DFT results

| compound | symmetry | case | experiment | functional | result |
|---|---|---|---|---|---|
| scheelite-type YVO4 | I41/a | at 3 GPa | YVO4 (I41/amd) at ambient pressure: band gap = 3.8 eV | HSE | calculated lowest direct bandgap 4.503 eV |
| C7H6ClNO2 | P-1 | at 6 GPa | - | HSE06+D3 | calculated lowest direct bandgap 4.281 eV; hole effective mass (harmonic mean over directions) 2.982 mₑ |
| C17H10FN3O2 | P-1 | at 3 GPa | - | DD-r²SCANH | calculated lowest direct bandgap 3.876 eV |
| Bi4Ti3O12 | I4/mmm | at 5 GPa | - | HSE | calculated lowest direct bandgap 3.938 eV |